Simulation summary

With LDA, we obtain for the (11-20) surface of MoRu (P-6m2) (6.9 Å film) a work function of 4.46 eV. Calculations on a (110) slab of Sr₂SnBiP₂ (P4mm) (12.6 Å thin film) with GGA-PBE yield a surface energy of 0.34 J/m². With GGA-PBEsol, we obtain for a (010) slab of In₂Ga₂As₃Sb (Cm) (8.5 Å thin film) a mean distance to the nearest neighbour of 2.525 Å, a distance between the film's outermost nuclei of 7.428 Å and a shortest distance between two atoms of 2.442 Å. Calculations on HfRuP (P31m) with GGA-PBEsol yield a density of states within about 0.4 eV of the Fermi level of 0.496 states/eV per atom.